DFT results

WC run on CaO₆SnZr₂ (Pmm2) (remark: doubtful: it relaxed to a cell whose proportions differ from the given one's by over 8%) finished: harmonic mean of the directional hole effective masses = 1.866 m₀
PBE+D3(BJ) run on ordered InP₀.₅As₀.₅ (P-4m2) finished: bulk modulus B0 = 59 GPa
r2SCAN run on CaN₂Zn₂ (P-3m1) finished: cell volume per atom = 12.3 Å³/atom
PBE run on O₅SiW (I4mm) (remark: doubtful: it includes the strain energy of another functional's geometry) finished: ΔEf = -2.14 eV atom⁻¹
PBE0 run on K₂NbO₆Ta (R3m) finished: computed band gap = 4.32 eV; vs experiment: KTa0.5Nb0.5O3 (alloy): band gap 3.6 eV
PBEsol run on PdSb2 (C2/c), -3.6% biaxial strain in the (001) plane, other dimensions held finished: average nearest-neighbor distance ⟨dNN⟩ = 2.533 Å, shortest center-to-vertex distance in the Pd coordination polyhedron = 2.533 Å, maximum distance from Pd to its first-shell neighbors = 2.536 Å
GFN1-xTB (tight binding) run on Mo2S3Se, sheet, +1.2% biaxial strain in its plane finished: energy relative to the unstrained structure = 2.890 meV per atom, mean in-plane 2D stress (positive = tensile) = 1.203 N/m
PBEsol run on Fe3Co3Pd2Ni4 (Cm) finished: cell volume per atom = 11.4 Å³/atom
PBE+D3 run on ordered InSe₀.₅S₀.₅ (Pmn2₁), -0.8% biaxial strain in the (001) plane finished: harmonic mean of the directional hole effective masses = 0.490 m₀
rev-vdW-DF2 run on InB2N3 (Amm2) finished: cell volume per atom = 10.8 Å³/atom
r2SCAN run on Mn5FeSn2 (Amm2) finished: electronic DOS in a window of about ±0.2 eV centered on the Fermi energy = 0.555 states/eV per atom, spin polarization near EF = -31.08 %, highest spin moment of any atom = 3.749 μ_B
r2SCAN run on CNTi₂ (Pmmn), -0.8% uniaxial strain along [010] finished: electronic DOS in a window of about ±0.2 eV centered on the Fermi energy = 0.271 states/eV per atom, energy relative to the unstrained structure = 1.165 meV per atom, uniaxial stress (tension positive) = -4.446 GPa
PBEsol run on AlRhRu₂ (P2/m), at 5 GPa finished: length of lattice vector a = 4.484 Å, lattice parameter b = 2.701 Å, c-axis length = 4.575 Å, mass per unit volume = 10.41 g/cm3, average nearest-neighbor distance ⟨dNN⟩ = 2.617 Å, average nearest-neighbor distance at the 12-coordinate Al site = 2.657 Å
LDA run on m-hafnium oxide finished: ΔEf = -4.05 eV atom⁻¹; vs experiment: formation enthalpy -1113 kJ/mol (monoclinic, 298 K)
PBE run on ordered SnS₀.₅Se₀.₅, 2D form finished: conduction-band effective mass = 0.14 m₀
rev-vdW-DF2 run on N₆Ta₅W (Pmm2) finished: cell volume per atom = 10.6 Å³/atom
PBEsol run on NbMoN2 (P3m1), at 12 GPa finished: computed band gap = 0.00 eV
SevenNet-l3i5 (machine-learned potential) run on O₅VW (I4mm), at 4.5 GPa finished: cell volume per atom = 16.8 Å³/atom
PET-OMAD-S (machine-learned potential) run on TaZn₃ (Pm-3m) finished: longitudinal sound velocity vl (polycrystalline) = 4.572 km/s, polycrystalline transverse sound velocity = 2.619 km/s, θD^el = 355.6 K
MACE-MPA-0 (machine-learned potential) run on CN₂NbZr₂ (I4mm) finished: min. optical phonon freq. at Γ (imag. as negative) = 110.5 1/cm
PBEsol run on ordered Ta₀.₅Nb₀.₅N (P-6m2) finished: cell volume per atom = 10.7 Å³/atom
AM05 run on rutile tin dioxide (P4₂/mnm) finished: min. optical phonon freq. at Γ (imag. as negative) = 61.47 1/cm
MACE-MPA-0 (machine-learned potential) run on AgAsSr (P6₃/mmc), -1.2% uniaxial strain along [1-100] finished: energy relative to the unstrained structure = 1.088 meV per atom, uniaxial stress (tension positive) = -1.147 GPa
r2SCAN run on HfO₅W (Pmn2₁), at 4 GPa finished: maximum distance from W to its first-shell neighbors = 2.127 Å, relative change in volume ΔV/V0 = -2.145 %